First-principles data

L10 AuAg [P4/mmm, No. 123] by linear response in PBEsol → electron-phonon coupling λ 0.14
orthorhombic Ca<sub>2</sub>SiSe<sub>4</sub> [Pnma, No. 62] by r2SCAN+rVV10 → volume 27.9 Å³/atom
hexagonal CuScGe [P-62m, No. 189] by DFT (r2SCAN) → formation energy -0.71 eV/atom
hexagonal Os<sub>3</sub>Mg<sub>2</sub>Si [P6<sub>3</sub>/mmc, No. 194] by DFT (r2SCAN) → volume 15.5 Å³/atom
tetragonal ZnAuCs [P4/nmm, No. 129] by DFT (r2SCAN) → magnetic moment 0.00 μB/atom
orthorhombic Cd<sub>8</sub>Ag<sub>5</sub>Pd<sub>3</sub> [Pmm2, No. 25] by DFT (r2SCAN) → formation energy -0.21 eV/atom
hexagonal Au<sub>2</sub>Ba [P6/mmm, No. 191] by DFT (r2SCAN) → density 10.36 g/cm³, energy above competing phases -63 meV/atom, cohesive energy 3.78 eV/atom, states at Fermi level 0.29 per eV per atom
tetragonal SnIn<sub>4</sub> [I4/m, No. 87] by r2SCAN+rVV10 → formation energy 0.04 eV/atom
monoclinic NO<sub>3</sub>Br (bromine nitrate) [P2<sub>1</sub>/m, No. 11] by r2SCAN+D4 → density 2.67 g/cm³, energy above competing phases 81 meV/atom
monoclinic BaGa<sub>2</sub>O<sub>4</sub> (barium gallate) [Cm, No. 8] by hybrid DFT (HSE06) → calculated band gap 4.89 eV
orthorhombic PdCsH<sub>4</sub> [Cmcm, No. 63], wavelength: 633, thickness: 10 by r2SCAN+rVV10, for the best-conducting or the mean polarisation → energy of the lowest plasmon for the best-conducting or the mean polarisation 2.25 eV, photon energy at which transitions between bands give an ε2 of 1 for the best-conducting or the mean polarisation 3.87 eV
BaCdGe [P-6m2] by r2SCAN+rVV10 → magnetic moment 0.00 μB/atom
hexagonal WTe<sub>2</sub> (tungsten ditelluride) [P-6m2, No. 187] by r2SCAN+D4 → calculated Kane energy of the transition across the least direct gap 2.27 eV
rhombohedral Pb<sub>3</sub>S<sub>2</sub>I<sub>2</sub> [R-3m, No. 166] by r2SCAN, of the electrons alone, at long wavelengths → birefringence 0.425, refractive index 2.984
orthorhombic ThLaSi<sub>2</sub> [Cmcm, No. 63] by DFT (r2SCAN) → density 7.07 g/cm³, energy above competing phases 3 meV/atom, cohesive energy 5.56 eV/atom, states at Fermi level 0.51 per eV per atom
cubic Rh<sub>8</sub>TiHf<sub>3</sub>Mg<sub>4</sub> [Pm-3m, No. 221] by DFT (PBEsol) → volume 15.3 Å³/atom
tetragonal TiSi<sub>3</sub>Se<sub>4</sub>S<sub>4</sub> [P-4, No. 81] by vdW-DF-cx → density 3.34 g/cm³, energy above competing phases 107 meV/atom
half-Heusler NiMnSb by DFT (PBEsol) → phonon-limited resistivity at 300 K along the best direction 9.19 μΩ cm, mean spin polarisation of a current that phonons alone scatter 100 %, size of the mean spin polarisation of a current that phonons alone scatter 100 %, largest spin polarisation along any direction of a current that phonons alone scatter 100 %
orthorhombic NbNa<sub>3</sub>Se<sub>4</sub> [Pmn2<sub>1</sub>, No. 31] by r2SCAN+rVV10 → volume 29.4 Å³/atom
monoclinic BiSbCl<sub>2</sub> [C2/m, No. 12] by optB86b-vdW → density 5.45 g/cm³, energy above competing phases 38 meV/atom
tetragonal Ga<sub>2</sub>Pt<sub>2</sub>Sr [I4/mmm, No. 139] by DFT (r2SCAN) → volume 20.1 Å³/atom
CaSO4·2H2O [C2/c] by hybrid DFT (HSE06) → calculated band gap 7.77 eV
triclinic ReGaCs<sub>2</sub>O<sub>6</sub> [P-1, No. 2] by DFT (r2SCAN) → magnetic moment 0.00 μB/atom
paraelectric barium aluminate by PBEsol, harmonic → lowest optical phonon at Γ (negative if imaginary) by PBEsol 41 cm⁻¹, highest phonon at Γ without the LO shift by PBEsol 956 cm⁻¹, lowest phonon among the waves that double the cell (negative if imaginary) by PBEsol -76 cm⁻¹, most imaginary phonon (negative, or 0 if there is none) by PBEsol -76 cm⁻¹, top of the phonon spectrum by PBEsol 965 cm⁻¹